Simulation summary

Formula, Space group, System, Functional, Remark, Work function [eV], experiment
(1 0 0) TaP2 surface, C2/m, 11.6 Å thick, PBEsol, -, 3.9, -
Cu2Sb, -, "(001) film, about 12 Å thick, with lead in place of the outermost antimony", PBE, -, 3.9, -
(1 0 0) Pd2SrAs2 surface, I4/mmm, 6.7 Å thick, PBE, -, 3.9, -
(1 1 0) ordered Hf0.5Ti0.5Si2 surface, F222, 8.5 Å thick, PBE, -, 3.8, -
(1 0 0) SnMnCa surface, P4/nmm, 11.1 Å thick, PBEsol, not the ground state, 3.5, -
KMnFeAs2, Cmme, "(110) surface, 9.7 Å film", PBEsol, -, 3.7, -
TaB2, -, "(11-20) film, about 9 Å thick, with niobium in place of the outermost tantalum", PW91, -, 4.7, -
umangite (Cu3Se2), -, "(1 0 0) surface, 9.4 Å thick", r²SCAN, -, 5.7, -
(1 0 0) Pd2CaAs2 surface, I4/mmm, 6.4 Å thick, LDA, doubtful, 4.3, -
(0 1 0) FeCo surface, Cmmm, 8.0 Å thick, PBEsol, -, 5.0, -
(0 0 1) MnP-type PtSi surface, -, 11.9 Å thick, RPBE, -, 4.6, PtSi (Pnma): work function = 4.97 eV
SnSTe, P3m1, "sheet, 1L nanosheet", PBEsol+D3, doubtful, 5.6, -